First-principles data

Pd2Si [P-62m], dilute Pt solute by DFT-r2SCAN (remark: it replaces Pd) => volume change ΔV 0.7 Å³ per solute atom